DFT results

Compound & Space group & System & Functional & Result \\
\hline
tantalum nickel silicide TaNiSi$_{2}$ & Pmn2$_{1}$ & - & DFT-PBEsol & computed E$_{gap}$ 0.0 eV \\
MnBiSbS$_{4}$ & - & nanosheet & DFT-PBEsol & largest local magnetic moment (spin contribution) 4.123 μ_B \\